hydrogenated amorphous Si network (H12Si108) in which 10% of the atoms are H, one Ar atom by transition-state theory on PBE0-D3(BJ) on r2SCAN+rVV10 geometries (remark: not checked against measurements; a learned potential made the glass; uncertain by an order of magnitude or more; a real film may be far more permeable) => log10 permeability in mol/(m s Pa) at 25 °C (dilute-gas limit, median of 5 cells) -80.2, log10 permeability in mol/(m s Pa) at 200 °C (dilute-gas limit, median of 5 cells) -55.8, log10 permeability in mol/(m s Pa) at 400 °C (dilute-gas limit, median of 5 cells) -43.5
BPSG with an atomic ratio B:P:Si = 3:2:14 (modeled as Si28B6P4O75), one Xe atom, bottleneck of a single cell, ring of 7 Si + 1 B + 8 O, center 1.62 Å from nearest unperturbed host atom, min. contact Xe–B 2.68 Å by transition-state theory on r2SCAN+rVV10 (remark: not checked against measurements; the glass is a bond-switching model; uncertain by an order of magnitude or more; a real film may be far more permeable) => log10 P at 25 °C for that cell (dilute-gas permeability P in mol/(m·s·Pa)) -64.7, log10 P at 200 °C for that cell (dilute-gas permeability P in mol/(m·s·Pa)) -46.2, log10 P at 400 °C for that cell (dilute-gas permeability P in mol/(m·s·Pa)) -36.8, log10 P at 900 °C for that cell (dilute-gas permeability P in mol/(m·s·Pa)) -27.2
Si27C18O45H54 model of organosilicate glass (SiCOH) with a methyl-to-silicon ratio of 2:3, one H2O molecule, at the migration bottleneck of one glass model, centred 2.19 Å from the nearest atom before gas insertion, tightest contact 2.23 Å from guest H to host H by transition-state theory on r2SCAN+rVV10 (remark: not checked against measurements; the glass is a bond-switching model; may hold only below about 10^5 Pa; a lower path may be missing; the top is approximate, as no saddle converged; uncertain by an order of magnitude or more; a real film may be far more permeable) => log10 P at 25 °C for that cell (dilute-gas permeability P in mol/(m·s·Pa)) -10.4
phosphosilicate glass with one P to eight Si (modelled as Si32P4O74), one NO molecule, at one cell's bottleneck, in a ring of 7 Si, 2 P and 9 O atoms, centred 1.5 Å from the nearest atom of the undisturbed glass, closest contact N to O 2.16 Å by transition-state theory on r2SCAN+rVV10 (remark: not checked against measurements; the glass is a bond-switching model; the search can miss sites where the gas takes an electron or reacts; uncertain by an order of magnitude or more; a real film may be far more permeable) => log10 P at 25 °C for that cell (dilute-gas permeability P in mol/(m·s·Pa)) -29.3, log10 P at 200 °C for that cell (dilute-gas permeability P in mol/(m·s·Pa)) -24.3, log10 P at 400 °C for that cell (dilute-gas permeability P in mol/(m·s·Pa)) -21.7, log10 P at 900 °C for that cell (dilute-gas permeability P in mol/(m·s·Pa)) -18.9
SiOCN (amorphous, 11 at% H, model formula Si40O40N18C10H14), one HCl molecule, single-cell bottleneck in a ring containing 7 silicon, 2 nitrogen and 5 oxygen atoms, center-to-nearest-atom distance 1.75 Å in the pristine glass, closest approach 1.84 Å between H and O by transition-state theory on r2SCAN+rVV10 (remark: not checked against measurements; the glass is a bond-switching model; may hold only below about 10^3 Pa; for the intact gas, which may also react with the glass; uncertain by an order of magnitude or more; a real film may be far more permeable) => log10 P at 25 °C for that cell (dilute-gas permeability P in mol/(m·s·Pa)) -61.3
amorphous Al2SiO5, one H2O molecule, at one cell's bottleneck, in a ring of 4 Al, 2 Si and 6 O atoms, centred 1.54 Å from the nearest atom of the undisturbed glass, closest contact H to O 1.48 Å by transition-state theory on r2SCAN+rVV10 (remark: not checked against measurements; a learned potential made the glass; bonds of the glass change; for the intact gas, which may also react with the glass; a lower path may be missing; uncertain by an order of magnitude or more; a real film may be far more permeable) => log10 P at 200 °C for that cell (dilute-gas permeability P in mol/(m·s·Pa)) -21.9, log10 P at 400 °C for that cell (dilute-gas permeability P in mol/(m·s·Pa)) -20.2, log10 P at 900 °C for that cell (dilute-gas permeability P in mol/(m·s·Pa)) -18.3
amorphous phase of HfSiO4, one triplet O2 molecule by transition-state theory on rev-vdW-DF2 on r2SCAN+rVV10 geometries (remark: not checked against measurements; a learned potential made the glass; the search can miss sites where the gas takes an electron or reacts; uncertain by an order of magnitude or more; a real film may be far more permeable; in some cells the energy may include a settling of the glass) => log10 permeability in mol/(m s Pa) at 25 °C (dilute-gas limit, median of 5 cells) -41.7, log10 permeability in mol/(m s Pa) at 200 °C (dilute-gas limit, median of 5 cells) -32.0, log10 permeability in mol/(m s Pa) at 400 °C (dilute-gas limit, median of 5 cells) -27.0, log10 permeability in mol/(m s Pa) at 900 °C (dilute-gas limit, median of 5 cells) -21.8
hydrogenated amorphous SiCN with 21 atomic percent hydrogen (simulated as Si46N32C26H28), one H2O molecule by transition-state theory on r2SCAN+rVV10 (remark: not checked against measurements; the glass is a bond-switching model; for the intact gas, which may also react with the glass; may be too low, as a cell with no path isn't counted; uncertain by an order of magnitude or more; a real film may be far more permeable; in some cells a lower path may be missing) => log10 permeability in mol/(m s Pa) at 200 °C (dilute-gas limit, median of 4 cells) -26.5, log10 permeability in mol/(m s Pa) at 400 °C (dilute-gas limit, median of 4 cells) -23.2
amorphous hydrogenated carbon (a-C:H) containing 36 at.% hydrogen (C96H54 model), one CO2 molecule by transition-state theory on rev-vdW-DF2 on r2SCAN+rVV10 geometries (remark: not checked against measurements; the glass is a bond-switching model; may hold only below about 10^4 Pa; for the intact gas, which may also react with the glass; uncertain by an order of magnitude or more; a real film may be far more permeable) => log10 permeability in mol/(m s Pa) at 25 °C (dilute-gas limit, median of 5 cells) -50.2
low-density amorphous SiO2, one CO molecule, at the bottleneck of one simulation cell, within a ring of 8 Si and 8 O, centered 2.4 Å from the nearest atom of the unperturbed glass, shortest contact C···O 2.61 Å by transition-state theory on r2SCAN+rVV10 (remark: not checked against measurements; the glass is a bond-switching model; uncertain by an order of magnitude or more; a real film may be far more permeable) => log10 P at 25 °C for that cell (dilute-gas permeability P in mol/(m·s·Pa)) -23.1, log10 P at 200 °C for that cell (dilute-gas permeability P in mol/(m·s·Pa)) -20.2, log10 P at 400 °C for that cell (dilute-gas permeability P in mol/(m·s·Pa)) -18.7, log10 P at 900 °C for that cell (dilute-gas permeability P in mol/(m·s·Pa)) -17.0
amorphous phase of Si4O5N2, one N2 molecule by transition-state theory on PBE0-D3(BJ) on r2SCAN+rVV10 geometries (remark: not checked against measurements; a learned potential made the glass; uncertain by an order of magnitude or more; a real film may be far more permeable) => log10 permeability in mol/(m s Pa) at 25 °C (dilute-gas limit, median of 5 cells) -46.8, log10 permeability in mol/(m s Pa) at 200 °C (dilute-gas limit, median of 5 cells) -35.1, log10 permeability in mol/(m s Pa) at 400 °C (dilute-gas limit, median of 5 cells) -29.1, log10 permeability in mol/(m s Pa) at 900 °C (dilute-gas limit, median of 5 cells) -22.9
SiN:H (amorphous, H content 20 at.%, model Si44N62H26), one H2O molecule, at the bottleneck of one simulation cell, within a ring of 9 Si and 9 N, centered 1.4 Å from the nearest atom of the unperturbed glass, shortest contact H···N 1.49 Å by transition-state theory on r2SCAN+rVV10 (remark: not checked against measurements; the glass is a bond-switching model; may hold only below about 10^1 Pa; for the intact gas, which may also react with the glass; uncertain by an order of magnitude or more; a real film may be far more permeable) => log10 P at 25 °C for that cell (dilute-gas permeability P in mol/(m·s·Pa)) -33.0
Si40O70 model of amorphous SiOₓ with x = 1.75, one Ar atom by transition-state theory on PBE0-D3(BJ) on r2SCAN+rVV10 geometries (remark: not checked against measurements; the glass is a bond-switching model; uncertain by an order of magnitude or more; a real film may be far more permeable) => log10 permeability in mol/(m s Pa) at 200 °C (dilute-gas limit, median of 5 cells) -27.9, log10 permeability in mol/(m s Pa) at 400 °C (dilute-gas limit, median of 5 cells) -23.8, log10 permeability in mol/(m s Pa) at 900 °C (dilute-gas limit, median of 5 cells) -19.6
organosilicate glass (SiCOH) with one methyl group to three Si (modelled as Si30C10O55H30), one CH4 molecule by transition-state theory on r2SCAN+rVV10 (remark: not checked against measurements; the glass is a bond-switching model; uncertain by an order of magnitude or more; a real film may be far more permeable; in some cells a lower path may be missing) => log10 permeability in mol/(m s Pa) at 25 °C (dilute-gas limit, median of 5 cells) -24.7, log10 permeability in mol/(m s Pa) at 200 °C (dilute-gas limit, median of 5 cells) -20.9, log10 permeability in mol/(m s Pa) at 400 °C (dilute-gas limit, median of 5 cells) -18.9
SiBCN (amorphous, 8 at% H, model formula Si28B24N54C8H10), one N2 molecule, at one cell's bottleneck, in a ring of 3 Si, 2 B, 1 C and 4 N atoms, centred 1.17 Å from the nearest atom of the undisturbed glass, closest contact N to N 2.26 Å by transition-state theory on r2SCAN+rVV10 (remark: not checked against measurements; the glass is a bond-switching model; for the intact gas, which may also react with the glass; counted from a lower form of the glass; uncertain by an order of magnitude or more; a real film may be far more permeable) => log10 P at 25 °C for that cell (dilute-gas permeability P in mol/(m·s·Pa)) -86.4, log10 P at 200 °C for that cell (dilute-gas permeability P in mol/(m·s·Pa)) -60.3, log10 P at 400 °C for that cell (dilute-gas permeability P in mol/(m·s·Pa)) -47.1
organosilicate glass (SiCOH) with CH2 as a quarter of its bridges (modelled as Si32C16O48H32), one HF molecule by transition-state theory on r2SCAN+rVV10 (remark: not checked against measurements; the glass is a bond-switching model; may hold only below about 10^2 Pa; uncertain by an order of magnitude or more; a real film may be far more permeable) => log10 permeability in mol/(m s Pa) at 25 °C (dilute-gas limit, median of 5 cells) -12.4